compound; system; method; remark; result
H-terminated Si(110) except at the reaction site; "reaction GeCl2(g) → GeCl2* (addition to dangling bonds; the Ge atom bridges the two sites) at two bonded surface atoms (bare Ge and bare Ge), surface supercell of 1.25 nm²"; transition-state theory on rev-vdW-DF2//r²SCAN+rVV10; "r2SCAN+rVV10 missed its lab check on barriers; a barrierless path may exist"; "log10 of the surface reaction rate constant in s⁻¹, starting from the adsorbed state, at 800 °C 11.3; log10 of the surface reaction rate constant in s⁻¹, starting from the adsorbed state, at 1000 °C 11.5"
α-cristobalite SiO2(101) with 4.9 single silanols per nm²; reaction O-H* + GeCl4 → O-GeCl3* + HCl (first ligand exchange), 1.63 nm² cell; transition-state theory on HSE06-D3(BJ)//r²SCAN+rVV10; "r2SCAN+rVV10 missed its lab check on barriers; a higher saddle may lie on the way"; "base-10 logarithm of the forward reaction rate constant (s⁻¹) from the adsorbed complex at 300 °C 4.6; base-10 logarithm of the forward reaction rate constant (s⁻¹) from the adsorbed complex at 400 °C 5.6"
hydrogen-passivated silicon (001) 2×1 surface having SB steps with rebonded edge atoms; "reaction SiCl4(g) + H* → SiCl3* + HCl(g) (exchange with a surface group; the two bonds swap partners) at a surface Si atom that is rebonded to a step, surface supercell of 4.73 nm²"; transition-state theory on ωB97M-V//r²SCAN+rVV10; "not checked against measurements; a lower path may exist"; "log10 of the surface reaction rate constant in s⁻¹, starting from the adsorbed state, at 800 °C 3.1; log10 of the surface reaction rate constant in s⁻¹, starting from the adsorbed state, at 1000 °C 4.7"